Computed values

GGA-PBEsol predicts that Al substituting for Si in Hf2CSi (Pmn21) (1 in 8) has a ΔE_sub of 0.71 eV.